DFT results

Ag3TeSe4 in Pm-3m, C2/m chemical order, 50% hetero-pairs
functional: mBEEF
remark: doubtful: it includes the strain energy of another functional's geometry
E_form: 0.01 eV/atom

SnPtNi6 in P4/mmm
functional: DFT (r2SCAN)
E_form: -0.10 eV/atom

W4Ta3ReSn4 in Amm2
functional: hybrid DFT (HSE06)
volume per atom: 19.3 A^3/atom

Cd8Te3Se5 in Cm
functional: rVV10
compression modulus: 25 GPa

WMo2TaO8 in P2/m
functional: PET-OMAD-S (machine-learned potential)
volume per atom: 11.1 A^3/atom

BaGaP2O8 in C2/m
functional: MACE-MPA-0 (machine-learned potential)
compression modulus: 62 GPa

K2LaNb5O15 in P4/mbm, -3.6% biaxial strain in the (001) plane
functional: hybrid DFT (HSE06)
calculated lowest direct band-gap energy E_dir: 3.627 eV
mh* (harmonic average over directions): 2.327 m0

InAlAs2 in P3m1
functional: PET-OMAD-S (machine-learned potential)
lowest Γ-point phonon frequency excluding acoustic modes (imaginary reported as negative): 51.15 cm^-1